First-principles data

compound	space group	system	theory	remark	result
Ru4AuAl5	#123	(101) surface plane, film thickness 8.9 Å	r2SCAN+rVV10	-	density of electronic states g(E) within roughly 0.2 eV on either side of the Fermi level 0.541 states/eV per atom
Sc5Bi4Se	#139	(110) surface plane, film thickness 11.7 Å	r²SCAN	-	density of electronic states g(E) within roughly 0.2 eV on either side of the Fermi level 0.280 states/eV per atom
Sc3Ru2NiSn3	-	(10-10) surface slab, ≈13-Å-thick layer with the outermost Sc substituted by Ti, indices in the ordered crystal's lattice basis	HISS+SOC	-	density of electronic states g(E) within roughly 0.2 eV on either side of the Fermi level 0.471 states/eV per atom
CuO2	R-3m	sheet, 1 layer	rev-vdW-DF2	-	density of electronic states g(E) within roughly 0.2 eV on either side of the Fermi level 1.603 states/eV per atom
Sr2Sc2Bi2S	#139	(100) surface plane, film thickness 9.7 Å	HISS	-	density of electronic states g(E) within roughly 0.2 eV on either side of the Fermi level 0.698 states/eV per atom
NiYb	-	(010) surface slab, ~10 Å thick, outermost Ni replaced by Pt	r²SCAN	4f moments left out	density of electronic states g(E) within roughly 0.2 eV on either side of the Fermi level 0.518 states/eV per atom; largest atomic spin magnetic moment 0.001 μ_B
HfSnSe2Te2	C2/m	(100) surface, 12.4 Å film	r²SCAN	-	density of electronic states g(E) within roughly 0.2 eV on either side of the Fermi level 0.306 states/eV per atom
Zr2ZnN	#63	(001) surface plane, film thickness 8.8 Å	r²SCAN	-	density of electronic states g(E) within roughly 0.2 eV on either side of the Fermi level 0.587 states/eV per atom
CuGaAl	#129	(101) surface plane, film thickness 9.9 Å	DFT-LDA	-	density of electronic states g(E) within roughly 0.2 eV on either side of the Fermi level 0.450 states/eV per atom
VMo4	#12	(100) surface plane, film thickness 6.3 Å	GGA-PBEsol	-	density of electronic states g(E) within roughly 0.2 eV on either side of the Fermi level 0.926 states/eV per atom
La3BiS2	#164	-	HSE	-	density of electronic states g(E) within roughly 0.2 eV on either side of the Fermi level 0.361 states/eV per atom
Ni2Cu3Al3	#189	(10-10) surface plane, film thickness 16.8 Å	HSE	-	density of electronic states g(E) within roughly 0.2 eV on either side of the Fermi level 0.279 states/eV per atom
Nb3WMo8	#71	(001) surface plane, film thickness 4.7 Å	HSEsol	-	density of electronic states g(E) within roughly 0.2 eV on either side of the Fermi level 1.109 states/eV per atom
TaNi4Ga	#12	-	GGA-PBEsol	-	density of electronic states g(E) within roughly 0.2 eV on either side of the Fermi level 0.517 states/eV per atom; Hill-averaged shear modulus GH 78.24 GPa; VRH Young's modulus 209.5 GPa; Voigt-Reuss-Hill Poisson ratio ν_VRH 0.339; longitudinal sound speed in the polycrystalline material 5.352 km/s; shear sound speed (polycrystalline) 2.642 km/s
Pd4Cu	#139	(110) surface plane, film thickness 3.9 Å	HSE	doubtful	density of electronic states g(E) within roughly 0.2 eV on either side of the Fermi level 0.700 states/eV per atom
PdAgSn4	#123	-	GGA-PBEsol	-	density of electronic states g(E) within roughly 0.2 eV on either side of the Fermi level 0.402 states/eV per atom
CaLaSi2	#63	(001) surface plane, film thickness 9.8 Å	HSE	-	density of electronic states g(E) within roughly 0.2 eV on either side of the Fermi level 0.421 states/eV per atom
TaCuZn2	#99	(110) surface plane, film thickness 5.9 Å	HSE	-	density of electronic states g(E) within roughly 0.2 eV on either side of the Fermi level 0.337 states/eV per atom
La4Pd2Ag5	#10	(001) surface plane, film thickness 8.9 Å	vdW-DF-cx	-	density of electronic states g(E) within roughly 0.2 eV on either side of the Fermi level 0.818 states/eV per atom
YIrGe	#62	(010) surface plane, film thickness 4.3 Å	HSE	-	density of electronic states g(E) within roughly 0.2 eV on either side of the Fermi level 0.601 states/eV per atom
BaAg2In2	#129	-	WC	-	density of electronic states g(E) within roughly 0.2 eV on either side of the Fermi level 0.660 states/eV per atom
SnMoSe3Te	#6	-	HSE12s	-	density of electronic states g(E) within roughly 0.2 eV on either side of the Fermi level 0.300 states/eV per atom
platinum digermanide	-	(110) surface slab, ~11 Å thick	GGA-PBEsol	-	density of electronic states g(E) within roughly 0.2 eV on either side of the Fermi level 0.381 states/eV per atom
Sn4Bi2P	#166	(10-11) surface plane, film thickness 11.0 Å	r²SCAN	-	density of electronic states g(E) within roughly 0.2 eV on either side of the Fermi level 0.413 states/eV per atom
CaAg2TeSe4	#74	(110) surface plane, film thickness 8.5 Å	GGA-PBEsol	-	density of electronic states g(E) within roughly 0.2 eV on either side of the Fermi level 0.272 states/eV per atom
ScCoNiGe2	#119	-	r²SCAN	-	density of electronic states g(E) within roughly 0.2 eV on either side of the Fermi level 0.472 states/eV per atom; near-EF spin polarization 15.16 %; largest atomic spin magnetic moment 1.014 μ_B
NiSnSb	#166	(0001) surface plane, film thickness 21.1 Å	GGA-PBEsol	-	density of electronic states g(E) within roughly 0.2 eV on either side of the Fermi level 0.530 states/eV per atom
ZrTiSn	#189	(10-10) surface plane, film thickness 12.9 Å	DFT-LDA	-	density of electronic states g(E) within roughly 0.2 eV on either side of the Fermi level 1.079 states/eV per atom
MgNi6Ge6	#191	(10-11) surface plane, film thickness 3.8 Å	HSE	-	density of electronic states g(E) within roughly 0.2 eV on either side of the Fermi level 0.385 states/eV per atom
Ca2AlF8	-	(100) surface slab, ≈13-Å-thick layer with the outermost Ca substituted by Ba, indices in the ordered crystal's lattice basis	optB88-vdW	doubtful: the cells may differ in a second way, such as a distortion that only some of them made, so their differences needn't come from the stated change	density of electronic states g(E) within roughly 0.2 eV on either side of the Fermi level 0.923 states/eV per atom
PtAl4Si	#166	-	optB88-vdW	-	density of electronic states g(E) within roughly 0.2 eV on either side of the Fermi level 0.300 states/eV per atom
NbFe4B2	-	(100) surface slab, ≈8-Å-thick layer, indices in the ordered crystal's lattice basis	r²SCAN	-	density of electronic states g(E) within roughly 0.2 eV on either side of the Fermi level 0.572 states/eV per atom; near-EF spin polarization -9.96 %; largest atomic spin magnetic moment 2.999 μ_B